Computed values

LDA run on C6H4F8N2O6 (P-1) (remark: doubtful) finished: orientationally averaged effective hole mass (harmonic average) = 9.165 m_0
mBEEF run on CsMg3CdP3 (Pmm2) finished: orientationally averaged effective hole mass (harmonic average) = 1.394 m_0